r²SCAN run on SiGeN2O [P1, #1], +1.5% (001) biaxial strain, out-of-plane dimension fixed finished: energy relative to the unstrained structure = 4.981 meV atom⁻¹, direction-averaged in-plane stress σ_ip (positive for tension) = 4.325 GPa
PET-OMat-S (machine-learned potential) run on Ti2Sn [P63/mmc, #194], +3% (0001) biaxial strain, out-of-plane dimension fixed finished: energy relative to the unstrained structure = 28.02 meV atom⁻¹, direction-averaged in-plane stress σ_ip (positive for tension) = 7.510 GPa
SCAN run on MgPbSn2Te4 [P2/m, #10], +4.5% (001) biaxial strain, out-of-plane dimension fixed finished: energy relative to the unstrained structure = 35.41 meV atom⁻¹, direction-averaged in-plane stress σ_ip (positive for tension) = 3.691 GPa
GGA-PBEsol run on ordered TiPdGe0.5Si0.5 [R3m, #160], -1.2% (0001) biaxial strain finished: energy relative to the unstrained structure = 4.378 meV atom⁻¹, direction-averaged in-plane stress σ_ip (positive for tension) = -3.551 GPa
r²SCAN+D3(BJ)-ATM run on CaC2-type barium peroxide, uniaxial strain ∥ [001]: +1.5% finished: energy relative to the unstrained structure = 1.459 meV atom⁻¹, uniaxial stress (+ tensile, − compressive) = 1.827 GPa
TM run on Mg3MoP4 [Pmn21, #31], uniaxial strain ∥ [100]: -1% finished: energy relative to the unstrained structure = 0.256 meV atom⁻¹, uniaxial stress (+ tensile, − compressive) = -0.337 GPa
GFN1-xTB (tight binding) run on zinc-blende beryllium telluride, uniaxial strain ∥ [001]: +0.5% finished: energy relative to the unstrained structure = 0.173 meV atom⁻¹, uniaxial stress (+ tensile, − compressive) = 0.527 GPa
PET-MAD-S 1.6+D3(BJ) (machine-learned potential) run on HfTiS4 [P-3m1], +1.2% biaxial strain in the (0001) plane finished: energy relative to the unstrained structure = 3.056 meV atom⁻¹, direction-averaged in-plane stress σ_ip (positive for tension) = 1.952 GPa